ordered Hf0.5Zr0.5PdAuIn (space group P-4m2, no. 115) / DFT (r2SCAN) / total DOS at the Fermi energy calculated with SOC: 0.40 per eV per atom
Ga5Co6 (space group C2/m, no. 12) / DFT (r2SCAN) / plasma frequency ω_p: 3.42 eV / r.m.s. Fermi speed: 4.37 ×10⁵ m/s / resistivity–mean free path product (ρλ): 22.7 ×10⁻¹⁶ Ω m² / smallest principal plasma frequency: 3.07 eV / largest intraband plasma frequency: 3.64 eV / resistivity × MFP along the best axis: 20.1 ×10⁻¹⁶ Ω m²
K3Tm2SbTe6 (space group C2/m) / r2SCAN+rVV10 shifted to the HSE06 gap / refractive index n (λ → ∞): 2.78 / electronic contribution to the dielectric constant: 7.73 / refractive index at 589 nm: 3.27 / optical anisotropy Δn in the long-wavelength limit: 0.278 / Δn(589 nm): 0.552 / direct-transition absorption onset at α = 1 × 10⁴ cm⁻¹: 2.62 eV
Cu5Ni6Ge (space group Immm, no. 71) / DFT (r2SCAN) / L* (CIELAB colour): 82 / a* value: 0.00 / CIELAB b*: 6 / chroma C*: 6
Co2Hf3Sc (space group Pmc21, no. 26) / DFT (r2SCAN) / plasma frequency ω_p: 2.71 eV / r.m.s. Fermi speed: 2.52 ×10⁵ m/s / resistivity–mean free path product (ρλ): 18.5 ×10⁻¹⁶ Ω m² / smallest principal plasma frequency: 2.04 eV / largest intraband plasma frequency: 3.61 eV / resistivity × MFP along the best axis: 10.5 ×10⁻¹⁶ Ω m²
Y4PSe2 (space group R-3m, no. 166) / r2SCAN+rVV10 / net spin moment: 0.00 μ_B/atom
CuIr2 (space group P-3m1, no. 164) / DFT (r2SCAN) / principal component of the electric field gradient at the copper site: -2.32 ×10²¹ V/m² / asymmetry parameter of the electric field gradient at Cu: 0.00 / Cu NQCC (absolute value): 12.3 MHz / position of the highest-frequency peak in the copper NQR spectrum: 6.17 MHz
TaTi5C6 (space group C2/m, no. 12) / DFT (r2SCAN) / plasma frequency ω_p: 4.73 eV / r.m.s. Fermi speed: 6.98 ×10⁵ m/s / resistivity–mean free path product (ρλ): 15.5 ×10⁻¹⁶ Ω m² / smallest principal plasma frequency: 4.70 eV / largest intraband plasma frequency: 4.79 eV / resistivity × MFP along the best axis: 15.0 ×10⁻¹⁶ Ω m²